Simulation summary

We ran r2SCAN meta-GGA on the point defect Hf_Ag in AgAlTe2 in I-42d, No. 122 (site fraction 1/10) (remark: doubtful: the moment doesn't fit the electron count, so bands are partly filled on this k-mesh) and found that its net spin magnetisation per cell is 2.75 μ_B and its largest single-site spin moment (m_max) is 1.097 μ_B.
When the point defect As_S (site 4 of 5) in MgS5SeZn5 in R3m, No. 160 (site fraction 1/20) is calculated with r2SCAN meta-GGA (remark: doubtful: the moment doesn't fit the electron count, so bands are partly filled on this k-mesh), the net spin magnetisation per cell is 0.778 μ_B and the largest single-site spin moment (m_max) is 0.316 μ_B.